Calculated properties

With DFT (r2SCAN), we obtain for a (100) slab of Ta2Si (I4/mcm, #140) (9.2 Å slab) (remark: doubtful: it includes the strain energy of another functional's geometry) a surface energy σ of 3.36 J m-2. Calculations on a (001) slab of low cristobalite (SiO2) (8.8 Å slab) with DFT-PBEsol yield a surface energy σ of 2.04 J m-2. In the lab, SiO2 (amorphous) shows a mean surface energy of 0.259 J/m² (296 K, surface enthalpy, dried precipitated silica gel, heat of solution calorimetry). Calculations on a (001) slab of Nb2MnSi6 (C222, #21) (19.6 Å slab) with DFT-PBE yield a surface energy σ of 1.94 J m-2. With RPBE, we obtain for a (100) slab of Li2Bi2Se3S (Imm2, #44) (8.4 Å slab) (remark: doubtful: it includes the strain energy of another functional's geometry) a surface energy σ of 0.21 J m-2. With PBE+D3, we obtain for a (11-20) slab of wurtzite AlSb (4.4 Å slab) (remark: doubtful: it includes the strain energy of another functional's geometry) a surface energy σ of 0.58 J m-2. Calculations on a (100) slab of triclinic CuV2O6 (10.0 Å slab) with vdW-DF-C09 (remark: doubtful: it includes the strain energy of another functional's geometry) yield a surface energy σ of 0.84 J m-2. With DFT (LDA), we obtain for a (101) slab of rutile GeO2 (7.3 Å slab) (remark: doubtful: it includes the strain energy of another functional's geometry) a surface energy σ of 1.94 J m-2. Calculations on a (110) slab of Ga2Cu (Fm-3m, #225) (8.1 Å slab) with MACE-MPA-0 (machine-learned potential) yield a surface energy σ of 0.75 J m-2.